crystal	symmetry	case	method	remark	result
MnNiS4	-	As_S defect (next to 1 Mn and 2 Ni) in a sheet, 1 in 24	MACE-MPA-0+D3(BJ) (machine-learned potential)	-	energy of substitution 0.69 eV
TiSn4S8Se2	C2/m, #12	2D form, 1 layer	TM	doubtful: it includes the strain energy of another functional's geometry	E_f -0.64 eV per atom
Ti2Pt9Ge	P4/mmm	Ni substituting for Pt (site 1 of 4), 1 in 18	r2SCAN+rVV10	-	D(E) averaged from about 0.4 eV below to about 0.4 eV above E_F 0.511 states/eV per atom
Ti6CuAlGa	P-6, #174	-	PET-MAD-S 1.6 (machine-learned potential)	-	E_f -0.26 eV per atom